Simulation summary

| formula | symmetry | system | theory | remark | result |
|---|---|---|---|---|---|
| ScFe$_{8}$Al$_{3}$ | #156 | - | PBEsol+DMFT | - | largest persistent d-electron local moment in the paramagnet 1.219 μB; largest instantaneous d-shell magnetic moment 2.105 μB |
| SrCuMnGe$_{2}$ | #119 | (100) facet, film 4.2 angstroms in thickness | PBEsol+DMFT | - | largest persistent d-electron local moment in the paramagnet 3.541 μB; largest instantaneous d-shell magnetic moment 3.670 μB |
| FeCo$_{4}$Pt | #191 | (10$\bar{1}$0) facet, film 6.9 angstroms in thickness | PBEsol+DMFT | - | largest persistent d-electron local moment in the paramagnet 2.414 μB; largest instantaneous d-shell magnetic moment 2.699 μB |
| Ni$_{3}$Cu$_{4}$ | #12 | (100) facet, film 10.8 angstroms in thickness | PBEsol+DMFT | - | largest persistent d-electron local moment in the paramagnet 0.716 μB; largest instantaneous d-shell magnetic moment 1.015 μB; quasiparticle mass enhancement 1/Z 3.414 |
| MgHfFe$_{4}$ | #216 | Sc-on-Hf substitution (ScHf), 1 out of 4 | PBEsol+DMFT | - | largest persistent d-electron local moment in the paramagnet 1.311 μB; largest instantaneous d-shell magnetic moment 2.149 μB |
| L12 CrPd$_{3}$ | - | - | PBEsol+DMFT | - | largest persistent d-electron local moment in the paramagnet 4.172 μB; largest instantaneous d-shell magnetic moment 4.286 μB |
| InVSe$_{2}$ | #187 | (11$\bar{2}$0) facet, film 6.6 angstroms in thickness | PBEsol+DMFT | - | largest persistent d-electron local moment in the paramagnet 0.605 μB; largest instantaneous d-shell magnetic moment 1.912 μB; quasiparticle mass enhancement 1/Z 1.431 |
| Al9Ni4Pt2 | R3 | - | PBEsol+DMFT | - | largest persistent d-electron local moment in the paramagnet 0.020 μB; largest instantaneous d-shell magnetic moment 0.946 μB; quasiparticle mass enhancement 1/Z 1.072 |
| MoPt$_{3}$ | #194 | - | PBEsol+DMFT | - | largest persistent d-electron local moment in the paramagnet 0.225 μB; largest instantaneous d-shell magnetic moment 1.803 μB; quasiparticle mass enhancement 1/Z 1.122 |
| NbSn | #63 | (001) facet, film 11.1 angstroms in thickness | PBEsol+DMFT | - | largest persistent d-electron local moment in the paramagnet 0.239 μB; largest instantaneous d-shell magnetic moment 1.820 μB; quasiparticle mass enhancement 1/Z 1.173 |
| orthorhombic MnCoSi | - | - | PBEsol+DMFT | - | largest persistent d-electron local moment in the paramagnet 2.936 μB; largest instantaneous d-shell magnetic moment 3.228 μB |
| PdPtCo$_{2}$Ge$_{2}$ | #99 | neutral Co-on-Pt antisite defect (CoPt), 24-atom supercell | PBEsol+DMFT | - | largest persistent d-electron local moment in the paramagnet 0.698 μB; largest instantaneous d-shell magnetic moment 1.521 μB |
| W3MoGe2Si6 | C2/m | - | PBEsol+DMFT | - | largest persistent d-electron local moment in the paramagnet 0.053 μB; largest instantaneous d-shell magnetic moment 1.667 μB |
| Ta$_{2}$VN$_{3}$ | #187 | neutral vanadium vacancy ($\mathrm{Vac_{V}}$), 24-atom supercell | PBEsol+DMFT | - | largest persistent d-electron local moment in the paramagnet 0.431 μB; largest instantaneous d-shell magnetic moment 1.712 μB |
| 4H-silicon carbide | #186 | Ti-on-Si substitution (TiSi) (site 1 of 2), 6.25% Ti substitution | PBEsol+DMFT | - | largest persistent d-electron local moment in the paramagnet 0.000 μB; largest instantaneous d-shell magnetic moment 1.419 μB |
| CsCoF$_{3}$ | #194 | (11$\bar{2}$0) facet, film 6.2 angstroms in thickness | PBEsol+DMFT | - | largest persistent d-electron local moment in the paramagnet 2.927 μB; largest instantaneous d-shell magnetic moment 2.939 μB |
| ScIn$_{2}$CrS$_{6}$ | #146 | - | PBEsol+DMFT | - | largest persistent d-electron local moment in the paramagnet 3.103 μB; largest instantaneous d-shell magnetic moment 3.310 μB |
| Mn$_{4}$Co$_{5}$Cu$_{3}$Al$_{4}$ | #215 | - | PBEsol+DMFT | - | largest persistent d-electron local moment in the paramagnet 3.234 μB; largest instantaneous d-shell magnetic moment 3.447 μB |
| MnPdPtO$_{6}$ | #149 | - | PBEsol+DMFT | - | largest persistent d-electron local moment in the paramagnet 2.976 μB; largest instantaneous d-shell magnetic moment 3.166 μB |
| RuCuAl | #216 | Mo-on-Ru substitution (MoRu), 12.5% Mo substitution | PBEsol+DMFT | - | largest persistent d-electron local moment in the paramagnet 0.491 μB; largest instantaneous d-shell magnetic moment 1.893 μB |
| nickel carbodiimide | #63 | - | PBEsol+DMFT | - | largest persistent d-electron local moment in the paramagnet 1.707 μB; largest instantaneous d-shell magnetic moment 1.794 μB |
| CaCuPtO$_{4}$ | #74 | - | PBEsol+DMFT | - | largest persistent d-electron local moment in the paramagnet 0.907 μB; largest instantaneous d-shell magnetic moment 0.964 μB |
| RbFeS2O8 | P-3 | neutral S interstitial, 36-atom cell | PBEsol+DMFT | not the ground state | largest persistent d-electron local moment in the paramagnet 4.734 μB; largest instantaneous d-shell magnetic moment 4.759 μB |
| TiCoNi6 | P4/mmm | - | PBEsol+DMFT | - | largest persistent d-electron local moment in the paramagnet 1.489 μB; largest instantaneous d-shell magnetic moment 1.812 μB |
| TaMnRuGa | #216 | (110) facet, film 8.5 angstroms in thickness | PBEsol+DMFT | - | largest persistent d-electron local moment in the paramagnet 3.131 μB; largest instantaneous d-shell magnetic moment 3.371 μB |
| TaRuP | #62 | - | PBEsol+DMFT | - | largest persistent d-electron local moment in the paramagnet 0.049 μB; largest instantaneous d-shell magnetic moment 1.458 μB |
| CoAgCu | #12 | (001) facet, film 13.5 angstroms in thickness | PBEsol+DMFT | - | largest persistent d-electron local moment in the paramagnet 1.261 μB; largest instantaneous d-shell magnetic moment 1.725 μB; quasiparticle mass enhancement 1/Z 3.614 |
| MnRhAsO | #129 | - | PBEsol+DMFT | - | largest persistent d-electron local moment in the paramagnet 4.662 μB; largest instantaneous d-shell magnetic moment 4.697 μB |
| B-vanadium pentoxide | #15 | - | PBEsol+DMFT | - | largest persistent d-electron local moment in the paramagnet 0.000 μB; largest instantaneous d-shell magnetic moment 1.460 μB |
| Nb$_{3}$O$_{2}$N | #123 | - | PBEsol+DMFT | - | largest persistent d-electron local moment in the paramagnet 0.030 μB; largest instantaneous d-shell magnetic moment 1.583 μB; quasiparticle mass enhancement 1/Z 1.093 |
| CuNiIrS$_{4}$ | #74 | Rh-on-Ir substitution (RhIr), 1 out of 4 | PBEsol+DMFT | - | largest persistent d-electron local moment in the paramagnet 0.145 μB; largest instantaneous d-shell magnetic moment 1.190 μB |
| Sn$_{3}$GeS$_{3}$Se$_{5}$ | #156 | Cr-on-Sn substitution (CrSn) (site 2 of 3), 1 out of 12 | PBEsol+DMFT | - | largest persistent d-electron local moment in the paramagnet 3.166 μB; largest instantaneous d-shell magnetic moment 3.397 μB |